First-principles data

Formula & Case & Functional & Remark & Result \\
\hline
the aqueous cleavage of the Si-N bond of SiF2-NH in the ring SiF2NH(SiH2NH) (a cluster model of silicon nitride) by water (helped by H3PO4) & 3 further explicit waters, etchant at 1 mol/L, associative path & PBE0-D3(BJ)/SMD//B3LYP-D4 & this method missed its lab check & Gibbs free energy of the third intermediate (adduct) relative to the separated reactants at 25 °C -35.2 kJ mol⁻¹; Gibbs free energy of the fourth intermediate (adduct) relative to the separated reactants at 25 °C -29.3 kJ mol⁻¹; ΔG(INT5, adduct) at 25 °C relative to separated reactants -21.9 kJ mol⁻¹; Gibbs free energy at 25 °C of the fifth transition structure (breaking Si–O bond) referenced to the infinitely separated reactants -13.8 kJ mol⁻¹; Gibbs free energy of intermediate 6 (adduct) relative to the separated reactants at 25 °C -62.9 kJ mol⁻¹; relative free energy of TS6 (Si-N scission, 25 °C, isolated reactants = 0) -57.8 kJ mol⁻¹ \\
the aqueous cleavage of the Mo-O bond of MoO2(OH)-OMoO2OH (a cluster model of MoO3) by H2O2 (keeping its O-O bond) & 3 further explicit waters, etchant at 1 mol/L, a path on which the metal first binds the new group & ωB97M-V/C-PCM//B3LYP-D4 & this method missed its lab check; includes the metal's uptake of water; the metal may hold too few waters; forms with a further bridge, which can be much lower, were left out & free-energy change from the separated reactants to the third intermediate at 25 °C (scissile bond intact, incoming non-water group coordinated to the metal) -16.9 kJ mol⁻¹; relative Gibbs energy of TS4 (Mo-O bond breaking, 25 °C, separated reactants set to zero) 28.5 kJ mol⁻¹; relative Gibbs energy of the post-reaction complex (25 °C, separated reactants as zero) -13.8 kJ mol⁻¹ \\
the aqueous cleavage of the Si-Si bond of SiH(NH2)2-SiH3 (a cluster model of silicon-rich nitride) by water & 3 further explicit waters, in pure water, associative path & r2SCAN-D4/SMD//B3LYP-D4 & this method missed its lab check & Gibbs free energy of the third intermediate (adduct) relative to the separated reactants at 25 °C -30.1 kJ mol⁻¹; Gibbs energy of the fourth transition state relative to the separated reactants (Si-Si breaks, 25 °C) 2.0 kJ/mol; ΔG(INT4) vs. separated reactants, bond cleaved and new group bound to the center, 25 °C -39.6 kJ mol⁻¹; Gibbs energy change from the isolated reactants to the fifth transition state (H transfer) at 25 °C -41.7 kJ mol⁻¹; relative Gibbs energy of the post-reaction complex (25 °C, separated reactants as zero) -128.7 kJ mol⁻¹ \\
breaking of the Si-N bond by H2PO4⁻(aq) in SiN_x modeled as the cluster Si(NH2)2(OH)-N(SiH3)2 & 3 further explicit waters, etchant at 1 mol/L, associative path & ωB97M-V/SMD//B3LYP-D4 & this method missed its lab check & Gibbs free energy of the third intermediate (adduct) relative to the separated reactants at 25 °C 13.1 kJ mol⁻¹; relative Gibbs energy of TS4 (Si-N bond breaking, 25 °C, separated reactants set to zero) 14.6 kJ mol⁻¹; relative Gibbs energy of the post-reaction complex (25 °C, separated reactants as zero) -9.8 kJ mol⁻¹ \\